compound  symmetry  system  theory  result
monoclinic Ga<sub>3</sub>NPAs  Cm, No. 8  +2% (001) biaxial strain, out-of-plane dimension fixed  PBE  D(E) averaged from about 0.2 eV below to about 0.2 eV above E<sub>F</sub> 0.013 states/eV per atom
monoclinic ordered WSe<sub>1.5</sub>S<sub>0.5</sub>  Cm, No. 8  (100)-plane biaxial strain: +3%  HSE06@PBE  computed smallest direct gap 1.845 eV